Calculated properties

Cs6SBr4 [R-3c, rhombohedral]
functional: r2SCAN+rVV10
enthalpy of formation: -1.8 eV atom⁻¹

V3ZnN [Cmcm]
functional: r2SCAN meta-GGA
enthalpy of formation: -0.6 eV atom⁻¹

C10H16O10Zn [P-1, triclinic]
functional: r2SCAN+rVV10
enthalpy of formation: -0.7 eV atom⁻¹

MoRh2 [Pnma, orthorhombic]
functional: r2SCAN meta-GGA
enthalpy of formation: -0.3 eV atom⁻¹